DFT results

r2SCAN gives the neutral Ti vacancy in TiMo7 (space group R-3m) (supercell of 32 atoms) a mean outward relaxation of the nearest neighbours around the defect of -0.044 Å and a largest atomic shift in the host crystal of 0.099 Å. r2SCAN predicts that the neutral Y vacancy in LaYAl2O6 (space group Imm2) (supercell of 40 atoms) has a mean outward relaxation of the nearest neighbours around the defect of 0.199 Å and a largest atomic shift in the host crystal of 0.247 Å. r2SCAN gives a neutral In-on-As antisite (site 2 of 3) in InGa7P5As3 (space group Cm) (32-atom cell) a mean outward relaxation of the nearest neighbours around the defect of 0.129 Å and a largest atomic shift in the host crystal of 0.146 Å. r2SCAN predicts that the neutral Cu vacancy in CuGaSiO4 (space group I212121) (supercell of 28 atoms) has a mean outward relaxation of the nearest neighbours around the defect of 0.053 Å and a largest atomic shift in the host crystal of 0.257 Å. r2SCAN predicts that a neutral C-on-N antisite defect (site 1 of 4) in Zr3Nb2CN4 (space group Cm) (supercell of 30 atoms) has a mean outward relaxation of the nearest neighbours around the defect of -0.050 Å and a largest atomic shift in the host crystal of 0.107 Å. r2SCAN gives the neutral Zn vacancy (site 3 of 3) in MgCd2Zn3Se6 (space group Cm) (supercell of 36 atoms) a mean outward relaxation of the nearest neighbours around the defect of 0.005 Å and a largest atomic shift in the host crystal of 0.143 Å. HSE06 predicts that a neutral F vacancy (4-fold site) in CsLaPbF6 (space group P3) (27-atom cell) has a mean outward relaxation of the nearest neighbours around the defect of 0.066 Å and a largest atomic shift in the host crystal of 0.391 Å. r2SCAN gives the neutral C vacancy in LaRu2Zn2C (space group P4/mmm) (supercell of 24 atoms) a mean outward relaxation of the nearest neighbours around the defect of 0.127 Å and a largest atomic shift in the host crystal of 0.127 Å.